Computed values

Task: estimate the AM05 result for a neutral Cu vacancy (site 3 of 3) in Ba2Cu4GeSb3 (P-4m2) (30-atom cell, from the pure elements) (remark: doubtful: it includes the strain energy of another functional's geometry).
Answer: formation energy 0.5 eV

Task: estimate the MS-B86bl result for a neutral P-on-Sn antisite (3-fold site) in Sn3P4 (R-3m) (28-atom cell, Sn-rich) (remark: doubtful: it includes the strain energy of another functional's geometry).
Answer: formation energy 0.7 eV

Task: estimate the SOGGA result for a neutral vacancy on the hafnium sublattice in half-Heusler HfRuSb (24-atom supercell, referenced to the pure elements).
Answer: formation energy 3.0 eV

Q: What does r2SCAN+rVV10 give for a neutral vacancy on the rubidium sublattice in tetragonal RbNiC2N2Br (I4/mmm) (28-atom supercell, referenced to the pure elements)?
A: The formation energy is 4.3 eV.

Task: estimate the r²SCAN result for a neutral vacancy on the niobium sublattice (site 2 of 4) in orthorhombic TaNb7N5 (Amm2) (26-atom supercell, referenced to the pure elements).
Answer: formation energy 2.0 eV

Q: What does PBEsol give for a neutral vacancy on the sulfur sublattice (site 1 of 2) in trigonal Cd3SSe2 (P3m1) (36-atom supercell, referenced to the pure elements)?
A: The formation energy is 2.8 eV.

Task: estimate the LAK result for a neutral zinc interstitial in cubic Cd3ZnSe4 (P-43m) (32-atom supercell, referenced to the pure elements) (remark: doubtful: it includes the strain energy of another functional's geometry).
Answer: formation energy 2.6 eV

Q: What does r²SCAN give for neutral magnesium on the vanadium site in tetragonal MgVRu2 (P4/mmm) (32-atom supercell, referenced to the pure elements)?
A: The formation energy is 2.2 eV.

Q: What does PBEsol give for neutral arsenic on the indium site (site 2 of 2) in trigonal In2Al2PAs3 (P3m1) (32-atom supercell, referenced to the pure elements)?
A: The formation energy is 1.4 eV.

Task: estimate the PET-OMat-S (machine-learned potential) result for a neutral Sc-on-Hf antisite in Sc3HfSn2C2 (P3m1) (32-atom cell, from the pure elements).
Answer: formation energy 0.3 eV

Q: What does r²SCAN give for a neutral vacancy on the silicon sublattice (site 2 of 3) in orthorhombic SnGe8Si3 (Pmm2) (24-atom supercell, referenced to the pure elements)?
A: The formation energy is 3.1 eV.

Task: estimate the r²SCAN result for the neutral carbon interstitial in tetragonal Mo6CoPt (P4/mmm) (32-atom supercell, referenced to the pure elements).
Answer: formation energy -0.7 eV

Task: estimate the r²SCAN result for a neutral aluminum interstitial in rhombohedral Al7P2As3Sb2 (R3m) (56-atom supercell, referenced to the pure elements).
Answer: formation energy 3.4 eV

Task: estimate the MACE-MPA-0 (machine-learned potential) result for a neutral vacancy on the lithium sublattice (site 2 of 2) in rhombohedral NaLi2BiBr6 (R3) (40-atom supercell, referenced to the pure elements).
Answer: formation energy 2.8 eV

Task: estimate the HSE06 result for a neutral Ca interstitial in Ca2MgZn3 (R-3m) (24-atom cell, from the pure elements) (remark: doubtful: it includes the strain energy of another functional's geometry).
Answer: formation energy 2.6 eV

Q: What does LDA give for a neutral Re-on-Nb antisite (site 2 of 2) in Nb2MoReSe8 (Pmm2) (24-atom cell, from the pure elements) (remark: doubtful: it includes the strain energy of another functional's geometry)?
A: The formation energy is 1.2 eV.

Task: estimate the PBEsol result for a neutral vacancy on the tin sublattice (site 1 of 6) in monoclinic Sn3Si2 (Cm) (Si-rich environment, 30 atoms per supercell).
Answer: formation energy 1.2 eV

Task: estimate the MACE-MPA-0+D3(BJ) (machine-learned potential) result for a neutral O vacancy (site 4 of 8) in Ti3SiO8 (Pm) (24-atom cell, from the pure elements).
Answer: formation energy 3.8 eV

Q: What does r²SCAN give for neutral phosphorus on the platinum site (11-fold site) in tetragonal Pt5CdP (P4/mmm) (28-atom supercell, referenced to the pure elements)?
A: The formation energy is 1.0 eV.

Q: What does PBEsol give for a neutral Al-on-Ni antisite (next to 8 Al, 5 Ni and 1 Ru) in Ru2CoNi3Al6 (P4mm) (48-atom cell, from the pure elements)?
A: The formation energy is 1.6 eV.

Q: What does PBEsol give for a neutral vacancy on the aluminum sublattice (site 2 of 4) in trigonal ScHf3Al8 (P3m1) (36-atom supercell, referenced to the pure elements)?
A: The formation energy is 2.1 eV.

Q: What does MACE-MPA-0 (machine-learned potential) give for a neutral silicon interstitial in hexagonal Mg15Si (P-6m2) (Si-rich environment, 48 atoms per supercell)?
A: The formation energy is 0.7 eV.

Q: What does r2SCAN+rVV10 give for a neutral Mo vacancy in Mo3Ni2N (P4132) (24-atom cell, from the pure elements) (remark: doubtful: it includes the strain energy of another functional's geometry)?
A: The formation energy is 2.7 eV.

Q: What does PBEsol give for neutral aluminum on the niobium site in cubic MgNbRuAl (F-43m) (32-atom supercell, referenced to the pure elements)?
A: The formation energy is 0.7 eV.